First-principles data

## CrNY2 in R-3m, #166
SevenNet-l3i5 (machine-learned potential) results
remark: without LO-TO splitting
maximum zone-center phonon frequency (no LO-TO splitting): 267 cm^-1

## Li2PtH6 in Fm-3m
DFT-LDA results
average volume per atom: 8 Å^3/atom